rhombohedral ZnInGaO4 (indium gallium zinc oxide) [R3m], Sn dopant on a Ga site (Sn(Ga)), modeled as ordered, q = +1 defects at 1E20/cm³, no phonon scattering by electrons or holes | r²SCAN + T-matrix and Boltzmann transport (remark: this method missed its lab check on dopants that give free carriers; the defect's scattering is probably a little low; the real, disordered material conducts heat much less well) | average inverse relaxation time for phonon-defect scattering at 0.5 THz (force-constant change ΔK only) 0.0029 ns⁻¹ | average inverse relaxation time for phonon-defect scattering at 4 THz (force-constant change ΔK only) 11 ns⁻¹